1. Ca2Rh3As in No. 166: optB88-vdW (remark: doubtful: it includes the strain energy of another functional's geometry) formation energy -0.72 eV per atom
2. Hf3ZrZn2N2 in No. 8: GGA-PBEsol formation energy -1.05 eV per atom
3. SrPbCu2P2 in No. 164: r²SCAN formation energy -0.51 eV per atom
4. Ta2NbC3 in No. 71: r²SCAN formation energy -0.73 eV per atom